DFT results

At the r2SCAN level, KLaSn2O6 (#123) (+1% biaxial strain parallel to (001)) shows an out-of-plane strain normal to (001) of -0.603 %.
According to r2SCAN, WCu (R-3m) has a density of states N(E) averaged over approximately EF ± 0.2 eV of 0.588 states/eV per atom and a mean magnitude of the group velocity on the Fermi surface of 5.954 10⁵ m/s.
At the PBE level, ordered Cs0.5Na0.5I (#164) (remark: without LO-TO splitting) shows a highest optical phonon frequency at Γ of 131 cm-1.
According to PBEsol, ordered Sn0.5Ge0.5O2 (#30) has a calculated lowest direct band-gap energy E_dir of 1.384 eV.
At the PBE level, CuAu-I-type GaAs0.5Sb0.5 (uniaxial [001] strain of +4.5%, laterally clamped) shows an average distance from each atom to its closest neighbor of 2.601 Å, a shortest bond length from Sb to its first coordination sphere of 2.691 Å and a maximum distance from Sb to its first-shell neighbors of 2.691 Å.
According to PET-OMat-S (machine-learned potential), Sb2WO6 (Aea2) (+2% biaxial strain in the (010) plane) (remark: doubtful: it relaxed to a cell whose proportions differ from the given one's by over 8%) has an E_strain of 5.263 meV/atom and an average in-plane normal stress (+ tensile, − compressive) of 2.671 GPa.
According to LDA, LiLaHfZrO6 (I-4) has a calculated energy band gap of 3.62 eV.
At the SevenNet-0 (machine-learned potential) level, Pb2ZrRuO6 (C2/m) shows a volume per atom of 13.6 Å3/atom.
According to r2SCAN, NaCl-type YS (remark: without LO-TO splitting) has a highest optical phonon frequency at Γ of 291 cm-1.
According to r2SCAN+D3(BJ), BiSbSeTe2 (#8) (+3% biaxial strain parallel to (001)) has an E_strain of 8.605 meV/atom and an average in-plane normal stress (+ tensile, − compressive) of 1.362 GPa.
At the PBE+D3(BJ) level, TaAsCl (#160) (at 0.5 gigapascals) shows a volume per atom of 19.1 Å3/atom.
At the PBEsol+U level, AlTiTaO6 (#102) shows a harmonic average of the effective mass of holes over crystal directions of 1.772 m_e.
According to RPBE, AuCdPb8 (#21) (remark: doubtful) has a density of states N(E) averaged over approximately EF ± 0.2 eV of 0.509 states/eV per atom.
According to PBEsol, Ni5Al3 (#65) (-1% biaxial strain parallel to (001)) has a maximum distance from Ni to its first-shell neighbors of 2.894 Å and an out-of-plane strain normal to (001) of 0.950 %.
At the mBJ level, MgVAsO6 (#8) shows a calculated lowest direct band-gap energy E_dir of 2.963 eV.
At the revPBE+D3(BJ) level, CsLuS2 (#166) shows a harmonic average of the effective mass of holes over crystal directions of 0.526 m_e.